{"compound": "the aqueous cleavage of the Si-O bond of Si(OH)3-OSiH3 (a cluster model of SiO2) by H2SO4", "system": "3 further explicit waters, etchant at 1 mol/L, its parts already together, associative path", "method": "LC-ωPBE-D3(BJ)/SMD//B3LYP-D4", "remark": "this method missed its lab check; in ωB97M-V/SMD it lies below a neighboring minimum, so is no barrier from that side", "G_rel of the 1st TS (Si–O formation with 2-fold H transfer, 25 °C, separated reactants as reference) [kJ/mol]": 59.8}
{"compound": "HfRh3", "space_group": "Pm-3m", "method": "LAK", "remark": "not checked against measurements", "ρ₀ × λ, isotropic constant electron mean free path [×10⁻¹⁶ Ω m²]": 7.52}
{"compound": "amorphous silicon oxycarbide with 9% C and no H (modelled as Si42C10O64)", "system": "reaction Si-O + NH3 → Si-NH2 + H-O of one molecule with one Si-O bond, at one 1.67 Å bond picked for a low transition state, with the attacked Si bonded to 4 O, and the leaving O to 2 Si at an angle of 158° to the bond", "method": "r2SCAN on r2SCAN+rVV10 geometries", "remark": "barely checked against measurements; the glass is a bond-switching model; other bonds change too; probably about 0.2 eV too low, to judge by coupled cluster on molecules; includes the molecule's move from another atom, where it may react more easily", "activation barrier ΔE‡ referenced to the molecule's most stable precursor state at the bond [eV]": 0.75}
{"compound": "gaseous TiHCl2⁻", "system": "anion of: dichlorohydridotitanium", "method": "ωB97M-V//ωB97X-D3(BJ)", "ground-state spin multiplicity (2S + 1)": 3}